| Crystal | Symmetry | Theory | Result |
|---|---|---|---|
| Ba3In2S5Cl2 | I4/mmm | HSE | calculated direct band gap 0.90 eV |
| orthorhombic Tl2P2S6 | Immm | HSE | calculated direct band gap 2.66 eV |
| monoclinic PbGeTe2 | Cm | HSE | calculated direct band gap 1.15 eV |
| orthorhombic RbPS3 | P2_12_12_1 | HSEsol | calculated direct band gap 4.08 eV; volumetric mass density 2.48 g/cm3; formation energy ΔE_cp relative to the most competing phases 7 meV/atom |
| monoclinic Ti2ZrCl6 | C2/m | r2SCAN+U+rVV10 | calculated direct band gap 0.60 eV |
| hexagonal BeNaAs | P6_3/mmc | HSE | calculated direct band gap 2.17 eV |
| cubic RhBiTe | P2_13 | GGA-PBE | calculated direct band gap 0.38 eV |
| cubic OsRuTiSi | F-43m | HSE | calculated direct band gap 1.58 eV |